Calculated properties

[r2SCAN+rVV10] CaH2(001) [Pnma] deposited on Cu2O(111) [Pn-3m]: W_sep = 1.78 J/m2, shortest film–substrate distance = 1.56 Å, interface dipole barrier = -1.41 eV
[r2SCAN with HSE06 band edges] Co2Si deposited on Ge(111): φ_Bn = 0.609 eV, φ_Bp = 0.0434 eV
[r2SCAN+rVV10 with HSE06 band edges] Ni(001)/CaWO4(001): φ_Bn = 1.42 eV
[r2SCAN+rVV10 with HSE06 band edges] NiSi(001) [Pnma] on ZrGeO4(001) [I41/a] (remark: this method failed a lab check: a barrier's change between two metals on one substrate): φ_Bn = 0.998 eV, φ_Bp = 4.82 eV
[r2SCAN+rVV10] zinc-blende Ge0.5Si0.5: bulk elastic modulus = 86 GPa
[r2SCAN+rVV10] NbPd3(001) [I4/mmm] deposited on PrMg2(100) [Fd-3m]: W_sep = 2.93 J/m2, shortest film–substrate distance = 2.66 Å, work function of NbPd3 minus that of PrMg2 = 1.32 eV
[r2SCAN+rVV10 with HSE06 band edges] film of BaZnOS(011) [Cmcm] on InSe(0001) [R3m]: VBM of BaZnOS relative to InSe = 0.617 eV, CBM of BaZnOS relative to InSe = 2.87 eV
[r2SCAN+rVV10] Ni3P(110) [I-4] deposited on Sr4P2O(110) [I4/mmm] (remark: this method failed a lab check: work of separation): W_sep = 1.17 J/m2
[HSE06 + SOC] InAlAs (In fraction 0.0625)/InGaP (In fraction 0.875), coherently strained to (001)-oriented InP: CBM of In0.875Ga0.125P relative to In0.0625Al0.9375As = -0.368 eV, VBM of In0.0625Al0.9375As relative to In0.875Ga0.125P = 0.0539 eV, computed energy gap of In0.0625Al0.9375As = 1.66 eV, computed energy gap of In0.875Ga0.125P = 1.35 eV
[r2SCAN+rVV10] Sc5Ge3(10-10) [P63/mcm] deposited on Pd4Se(100) [P-421c]: W_sep = 4.11 J/m2, shortest film–substrate distance = 2.43 Å, work function of Sc5Ge3 minus that of Pd4Se = -1.89 eV
[r2SCAN+rVV10] θ-Al2Cu in I4/mcm: adhesion energy per unit area on MgO(001) at the r²SCAN+rVV10 level = 1.12 J/m2, interfacial energy with MgO(001) (r2SCAN+rVV10) = 1.67 J/m2, wetting ratio W_ad/2γ with MgO(001) (r²SCAN+rVV10) = 0.37
[r2SCAN+rVV10] Ni2Si(001) [Pnma] deposited on CoSi(110) [P213]: W_sep = 3.72 J/m2, shortest film–substrate distance = 2.21 Å, work function of Ni2Si minus that of CoSi = -0.592 eV
[r2SCAN+rVV10] Rb2PtCl6(100) [Fm-3m] deposited on ScNbO4(010) [P2/c]: W_sep = 0.304 J/m2, shortest film–substrate distance = 2.75 Å, interface dipole barrier = -1.09 eV
[r2SCAN+rVV10 with HSE06 band edges] film of Sc2Te3(001) [Fddd] on SiSe2(010) [Ibam]: VBM of Sc2Te3 relative to SiSe2 = 2.11 eV, CBM of Sc2Te3 relative to SiSe2 = -0.219 eV
[r²SCAN] Ni3ZnSi2 in P1: bulk elastic modulus = 191 GPa
[r2SCAN+rVV10] OsSb2(110) [Pnnm] deposited on GaAs(110) [F-43m]: W_sep = 0.964 J/m2, shortest film–substrate distance = 2.55 Å, interface dipole barrier = -0.408 eV
[HSE06 + SOC] ZnO/Mg0.25Cd0.25Zn0.5O, coherently strained to (10−10)-oriented ZnO: CBM of Mg0.25Cd0.25Zn0.5O relative to ZnO = -0.228 eV, computed energy gap of ZnO = 2.47 eV, computed energy gap of Mg0.25Cd0.25Zn0.5O = 2.47 eV
[r2SCAN+rVV10] WSeS on Mo0.5W0.5Se2: E_bind = 17.5 meV Å⁻², interlayer separation = 3.47 Å, interfacial dipole step ΔV = 0.0277 eV
[r2SCAN+rVV10] Pd4S(110) [P-421c] deposited on Ru(0001) [P63/mmc]: W_sep = 4.24 J/m2, shortest film–substrate distance = 2.67 Å, work function of Pd4S minus that of Ru = -0.448 eV
[r2SCAN+rVV10] PdSe2 on HfS2: E_bind = 14.0 meV Å⁻², interlayer separation = 3.27 Å, interfacial dipole step ΔV = -0.0844 eV
[r2SCAN+rVV10] AlSb(110) [F-43m] deposited on Ba2ZnSb2(010) [Ibam]: W_sep = 0.477 J/m2, shortest film–substrate distance = 2.85 Å, interface dipole barrier = 1.46 eV
[r2SCAN+rVV10 with HSE06 band edges] PdSi(111) [Pnma] on YOF(0001) [R-3m] (remark: this method failed a lab check: a barrier's change between two metals on one substrate): φ_Bn = 3.22 eV, φ_Bp = 3.44 eV
[r2SCAN+rVV10] Ta(110) [Im-3m] deposited on WS2(0001) [P63/mmc]: shortest film–substrate distance = 2.47 Å, interface dipole barrier = 0.427 eV
[HSE06 + SOC] Ge/SiGe (Ge fraction 0.3125), coherently strained to (001)-oriented Si0.03125Ge0.96875: CBM of Si0.6875Ge0.3125 relative to Ge = -0.513 eV, VBM of Ge relative to Si0.6875Ge0.3125 = 0.387 eV, computed energy gap of Ge = 0.714 eV, computed energy gap of Si0.6875Ge0.3125 = 0.589 eV
[r2SCAN+rVV10] Cu(111) [Fm-3m] deposited on BaB2Se6(001) [Cmce], lattice match 2: shortest film–substrate distance = 2.36 Å, interface dipole barrier = 0.488 eV
[HSE06 + SOC] Si/SiGe (Ge fraction 0.1875), coherently strained to (001)-oriented Si0.6875Ge0.3125: CBM of Si0.8125Ge0.1875 relative to Si = 0.145 eV, VBM of Si relative to Si0.8125Ge0.1875 = -0.0931 eV, computed energy gap of Si = 0.918 eV, computed energy gap of Si0.8125Ge0.1875 = 0.969 eV
[r2SCAN+rVV10] Pt(100) [Fm-3m] deposited on LuMg(100) [Pm-3m], lattice match 2: W_sep = 5.55 J/m2, shortest film–substrate distance = 2.51 Å, work function of Pt minus that of LuMg = 2.60 eV
[r2SCAN+rVV10] P42/mnm SnO2(110) on Fd-3m Si(111), fit 4: W_sep = 3.01 J/m2, shortest film–substrate distance = 1.69 Å, interface dipole barrier = 0.931 eV
[r2SCAN+rVV10] Ag3Sn(100) [Pmmn] deposited on BAs(111)B [F-43m]: shortest film–substrate distance = 2.56 Å
[r2SCAN+rVV10] ML GeSe in contact with Au(111): unrelaxed W_sep = 0.933 J/m2, interface distance d = 2.74 Å, WF of the contact = 5.27 eV, shift of the vacuum level caused by the 2D overlayer = -0.626 eV
[r²SCAN] tetragonal InScZr2 in I4/mmm: volume = 22.5 A^3/atom
[r2SCAN+rVV10] AgI(110) [F-43m] deposited on NdPdBi(110) [F-43m]: W_sep = 1.30 J/m2, shortest film–substrate distance = 2.83 Å, interface dipole barrier = 1.07 eV